trigonal Sn<sub>2</sub>SrP<sub>2</sub> (#164) / PBEsol (remark: doubtful: the cell is unstable against strain in DFT) / elastic stiffness c11 47.92 GPa / elastic stiffness c12 78.86 GPa / elastic stiffness c13 19.51 GPa / elastic stiffness c33 70.63 GPa / elastic stiffness c44 17.41 GPa